Crystal, Space group, Case, Method, Remark, Isotropic ²⁷Al hyperfine coupling a [MHz], Axial ²⁷Al hyperfine coupling b (A∥ = a + 2b) [MHz]
alpha-aluminum(III) oxide, R-3c, "Be_Al defect, charge +2, spin 3/2, about C3 symmetry, nucleus: Al with 6 O at 1.85 to 1.97 Å, 3.41 Å from the atom with the most spin, mean of 3 alike", DD-PBE0 on HSE06 geometries, the isotropic part lacks core polarization, -1.47, 0.20